{"compound": "zinc blende BePo", "method": "PBEsol, with HSE06's band energies", "acoustic scattering fraction of the p-type resistivity ρac/ρ (nearest 5%) [%]": 35, "momentum relaxation time τm for holes [fs]": 160, "hole mobility along the highest-mobility axis (full matrix elements) [cm²/(V s)]": 960, "absolute value of the Seebeck coefficient S at p = 10¹⁸ cm⁻³ (p-type, same model) [μV/K]": 340, "m*_DOS,h (HSE06 bands) [mₑ]": 0.46, "hole weighted mobility μw (mobility × DOS mass^(3/2)) [cm²/(V s)]": 300}
{"compound": "CsErTe2", "space_group": "P63/mmc, No. 194", "method": "PBEsol, with HSE06's band energies", "acoustic scattering fraction of the p-type resistivity ρac/ρ (nearest 5%) [%]": 5, "momentum relaxation time τm for holes [fs]": 7, "μp ∥ c (uniaxial crystal) [cm²/(V s)]": 0.0, "hole mobility along the highest-mobility axis (full matrix elements) [cm²/(V s)]": 29, "absolute value of the Seebeck coefficient S at p = 10¹⁸ cm⁻³ (p-type, same model) [μV/K]": 570, "m*_DOS,h (HSE06 bands) [mₑ]": 2.37}
{"compound": "chalcopyrite BeSnAs2", "method": "PBEsol, with HSE06's band energies", "acoustic scattering fraction of the p-type resistivity ρac/ρ (nearest 5%) [%]": 5, "momentum relaxation time τm for holes [fs]": 140, "μp ∥ c (uniaxial crystal) [cm²/(V s)]": 530, "hole mobility along the highest-mobility axis (full matrix elements) [cm²/(V s)]": 810, "absolute value of the Seebeck coefficient S at p = 10¹⁸ cm⁻³ (p-type, same model) [μV/K]": 320, "m*_DOS,h (HSE06 bands) [mₑ]": 0.30}
{"compound": "zinc blende AlP", "space_group": "F-43m, No. 216", "method": "PBEsol, with HSE06's band energies", "acoustic scattering fraction of the p-type resistivity ρac/ρ (nearest 5%) [%]": 35, "momentum relaxation time τm for holes [fs]": 41, "hole mobility along the highest-mobility axis (full matrix elements) [cm²/(V s)]": 100, "absolute value of the Seebeck coefficient S at p = 10¹⁸ cm⁻³ (p-type, same model) [μV/K]": 510, "m*_DOS,h (HSE06 bands) [mₑ]": 1.57, "hole weighted mobility μw (mobility × DOS mass^(3/2)) [cm²/(V s)]": 210}
{"compound": "AlTe", "space_group": "P63/mmc", "method": "PBEsol, with HSE06's band energies", "acoustic scattering fraction of the p-type resistivity ρac/ρ (nearest 5%) [%]": 10, "momentum relaxation time τm for holes [fs]": 41, "μp ∥ c (uniaxial crystal) [cm²/(V s)]": 380, "hole mobility along the highest-mobility axis (full matrix elements) [cm²/(V s)]": 380, "absolute value of the Seebeck coefficient S at p = 10¹⁸ cm⁻³ (p-type, same model) [μV/K]": 370, "m*_DOS,h (HSE06 bands) [mₑ]": 0.54}
{"compound": "Al2CS", "space_group": "P-3m1, No. 164", "system": "carriers: holes", "method": "PBEsol, with HSE06's band energies", "acoustic scattering fraction of the p-type resistivity ρac/ρ (nearest 5%) [%]": 20, "m*_DOS,h (HSE06 bands) [mₑ]": 5.39}
{"compound": "Mg2SnSiN4", "space_group": "I-42m", "method": "PBEsol, with HSE06's band energies", "acoustic scattering fraction of the p-type resistivity ρac/ρ (nearest 5%) [%]": 30, "momentum relaxation time τm for holes [fs]": 19, "μp ∥ c (uniaxial crystal) [cm²/(V s)]": 0.0, "hole mobility along the highest-mobility axis (full matrix elements) [cm²/(V s)]": 35, "absolute value of the Seebeck coefficient S at p = 10¹⁸ cm⁻³ (p-type, same model) [μV/K]": 590, "m*_DOS,h (HSE06 bands) [mₑ]": 4.17}
{"compound": "Cd3BeSe4", "space_group": "I-42m", "system": "carriers: holes", "method": "PBEsol, with HSE06's band energies", "acoustic scattering fraction of the p-type resistivity ρac/ρ (nearest 5%) [%]": 5, "m*_DOS,h (HSE06 bands) [mₑ]": 0.62}
{"compound": "CsErO2", "space_group": "P63/mmc", "method": "PBEsol, with HSE06's band energies", "acoustic scattering fraction of the p-type resistivity ρac/ρ (nearest 5%) [%]": 0.00, "momentum relaxation time τm for holes [fs]": 8, "μp ∥ c (uniaxial crystal) [cm²/(V s)]": 17, "hole mobility along the highest-mobility axis (full matrix elements) [cm²/(V s)]": 17, "absolute value of the Seebeck coefficient S at p = 10¹⁸ cm⁻³ (p-type, same model) [μV/K]": 500, "m*_DOS,h (HSE06 bands) [mₑ]": 1.62}
{"compound": "chalcopyrite ZnSiAs2", "space_group": "I-42d", "method": "PBEsol, with HSE06's band energies", "acoustic scattering fraction of the p-type resistivity ρac/ρ (nearest 5%) [%]": 10, "momentum relaxation time τm for holes [fs]": 140, "μp ∥ c (uniaxial crystal) [cm²/(V s)]": 910, "hole mobility along the highest-mobility axis (full matrix elements) [cm²/(V s)]": 910, "absolute value of the Seebeck coefficient S at p = 10¹⁸ cm⁻³ (p-type, same model) [μV/K]": 320, "m*_DOS,h (HSE06 bands) [mₑ]": 0.36}